substitutional P at a Si site of the coincidence interface joining Si-terminated NiSi₂(111) to O-terminated alpha-quartz SiO₂(0001), substituting for Si 0.7 Å from the interface plane, one solute atom per 0.88 nm², matched at 7:4 surface cells, rotated by 19.1°, SiO2 strained by 2.4% and 2.4% by r2SCAN (remark: not checked against measurements; an idealized interface, with no sites tried inside the SiO2; the partner has distorted) → bulk-to-segregation-site energy difference for the solute, substitutional in bulk NiSi₂ as reference (negative = exothermic segregation) -1.07 eV